Simulation summary

Q: What does vdW-DF2 give for VNb2S6 [#8]?
A: The net magnetic moment is 0.29 μB per atom.

Q: What does HSE06+D3(BJ) give for VSe5 [Cmcm]?
A: The net magnetic moment is 0.17 μB per atom.

Task: estimate the r²SCAN result for Fe3HoB2 [#191].
Answer: net magnetic moment 1.47 μB per atom

Q: What does PBEsol give for Co6Fe3Y2Lu [#166]?
A: The net magnetic moment is 1.07 μB per atom.

Task: estimate the HSE06 result for the (100) surface of Ni6Pd2Fe [#12] (film 10.2 angstroms in thickness) (remark: doubtful: the run may have ended in a false, metastable or unconverged electronic or spin state).
Answer: net magnetic moment 1.05 μB per atom

Q: What does PBEsol give for Pd3Mn2 [#139] (remark: not the ground state)?
A: The net magnetic moment is 1.78 μB per atom.

Task: estimate the PBEsol result for the (10-11) surface of Sn4Pt2Mn [#166] (film 11.1 angstroms in thickness).
Answer: net magnetic moment 0.53 μB per atom

Task: estimate the PBEsol result for the (10-11) surface of Co5Ru2 [#166] (film 11.0 angstroms in thickness).
Answer: net magnetic moment 1.15 μB per atom

Task: estimate the SCAN+rVV10 result for GaPt2Fe [#139].
Answer: net magnetic moment 0.88 μB per atom

Task: estimate the PBEsol result for the (10-10) surface of RhZnF6 [#148] (film 7.2 angstroms in thickness).
Answer: net magnetic moment 0.12 μB per atom

Task: estimate the PBEsol result for a slab cut parallel to the (110) plane of ZnPd2Fe (around 8 angstroms thick, outermost zinc swapped out for gallium).
Answer: net magnetic moment 0.83 μB per atom

Q: What does HSE06 give for the (10-10) surface of SnFe3 [#194] (film 9.3 angstroms in thickness)?
A: The net magnetic moment is 2.08 μB per atom.

Task: estimate the optB88-vdW result for Fe2CoSn3 [Cmmm].
Answer: net magnetic moment 0.45 μB per atom

Q: What does r²SCAN give for the (110) surface of Fe8Zn [I4/mmm] (11.9 Å film)?
A: The net magnetic moment is 2.42 μB per atom.

Task: estimate the PBEsol result for a (101) film of ZrCo2Ni4 (about 11 Å thick (on the ordered crystal's own axes), with Au for the outermost Ni).
Answer: net magnetic moment 0.49 μB per atom

Task: estimate the optPBE-vdW result for CoCuCrS4 [P222].
Answer: net magnetic moment 0.28 μB per atom

Q: What does PBEsol give for the (11-20) surface of Ni3Co [#166] (film 7.3 angstroms in thickness)?
A: The net magnetic moment is 0.94 μB per atom.

Q: What does mBEEF give for the (110) surface of RhNiCu4 [P4/mmm] (5.4 Å film)?
A: The net magnetic moment is 0.25 μB per atom.

Task: estimate the r2SCAN+rVV10 result for the (100) surface of Ni5Co [#65] (film 10.4 angstroms in thickness).
Answer: net magnetic moment 0.92 μB per atom

Q: What does LDA give for Ni4Pd [#12]?
A: The net magnetic moment is 0.57 μB per atom.

Q: What does GAM give for a slab cut parallel to the (100) plane of Ni6Sc2Si (thickness t ≈ 8 Å (ordered-cell indices), Co substitution at the outermost Ni sites)?
A: The net magnetic moment is 0.40 μB per atom.

Q: What does PBEsol give for the (100) surface of Pt8Fe [#139] (film 8.3 angstroms in thickness)?
A: The net magnetic moment is 0.54 μB per atom.

Task: estimate the PBEsol result for the (110) surface of L21 AlCo2Zr (film 8.5 angstroms in thickness).
Answer: net magnetic moment 0.00 μB per atom

Q: What does rSCAN give for In2VTi3 [#38] (remark: doubtful)?
A: The net magnetic moment is 0.05 μB per atom.

Task: estimate the r²SCAN result for FeRu2Ta [#225].
Answer: net magnetic moment 1.18 μB per atom

Task: estimate the HSE06 result for the (0001) surface of SnPd2Ti2 [#166] (film 14.2 angstroms in thickness).
Answer: net magnetic moment 0.27 μB per atom

Q: What does r²SCAN give for Rh3Mn2Ge [#164]?
A: The net magnetic moment is 1.52 μB per atom.

Q: What does PBEsol give for the (11-20) surface of Co3Rh2Ru2 [#160] (film 3.9 angstroms in thickness)?
A: The net magnetic moment is 0.85 μB per atom.

Task: estimate the vdW-DF2 result for Cu8Fe [#139] (remark: not the ground state).
Answer: net magnetic moment 0.27 μB per atom

Task: estimate the PBEsol result for the (100) surface of PtUGe [#44] (film 6.5 angstroms in thickness).
Answer: net magnetic moment 0.78 μB per atom

Task: estimate the MS1 result for a slab cut parallel to the (0001) plane of Hf2Se (around 12 angstroms thick, outermost hafnium swapped out for titanium).
Answer: net magnetic moment 0.47 μB per atom

Task: estimate the mBEEF result for MnFe3Co [Imm2].
Answer: net magnetic moment 2.46 μB per atom